Calculated properties

At the ωB97M-V//r²SCAN+rVV10 level, the reaction O-Hf(OMe)3* + H2O + H2O → O-Hf(OH)(OMe)2* + MeOH + H2O (co-reactant's ligand exchange; following O-H* + Hf(OMe)4 → O-Hf(OMe)3* + MeOH; the grafted Hf is bonded to one O and one OH of the surface) on SiO2(101) surface (α-cristobalite) bearing 4.9 OH/nm² as single silanols (periodic surface cell, 1.63 nm²) (remark: not checked against measurements) shows a co-adsorption energy of both molecules before reaction (negative if bound) of -1.77 eV, a reaction energy (from the separated reactants to the separated products) of 0.03 eV, a reaction energy (from the separated reactants to the adsorbed products, before desorption) of -1.45 eV and a desorption energy of both gaseous products of 1.48 eV.
According to HSE06-D3(BJ)//r²SCAN+rVV10, the etch step (*Si)(*SiH)SiF2 + HF(g) + NH3(g) → (*Si)SiF3 + *SiH2 + NH3(g) (HF breaking the Si-Si chain bond, with NH3 as the proton's relay; once the site has reacted with 1 HF) on Si(110), with one H on each top Si atom (1.25 nm² cell) (remark: not checked against measurements) has a co-adsorption energy of both molecules before reaction (negative if bound) of -0.92 eV, a reaction energy (from the separated reactants to the separated products) of -0.69 eV, a reaction energy (from the separated reactants to the adsorbed products, before desorption) of -0.89 eV and a desorption energy of the gaseous product of 0.19 eV.
According to RPBE//r²SCAN+rVV10, the etch step (*Ge)3GeF + HF(g) + HF(g) → (*Ge)2GeF2 + *GeH + HF(g) (HF breaking the Ge-Ge back bond, with a second HF as the proton's relay) on (111) surface of germanium with every outermost atom terminated by a single hydrogen atom (supercell cross-section 1.25 nm²) (remark: not checked against measurements) has a co-adsorption energy of both molecules before reaction (negative if bound) of -0.41 eV, a reaction energy (from the separated reactants to the separated products) of 0.75 eV, a reaction energy (from the separated reactants to the adsorbed products, before desorption) of 0.60 eV and a desorption energy of the gaseous product of 0.15 eV.
At the rev-vdW-DF2//r²SCAN+rVV10 level, the reaction N-MoF5* + NH3 + NH3 → N-MoF4(NH2)* + NH3·HF (co-reactant's ligand exchange; following N-H* + MoF6 → N-MoF5* + HF; the grafted Mo is bonded to one N of the surface; one surface proton has also moved) on β-Si3N4(0001) surface with 6.0 NH2/nm² and 6.0 NH/nm² (periodic surface cell, 1.50 nm²) (remark: not checked against measurements) shows a co-adsorption energy of both molecules before reaction (negative if bound) of -0.85 eV and a reaction energy (from the separated reactants to the adsorbed products, before desorption) of -0.34 eV.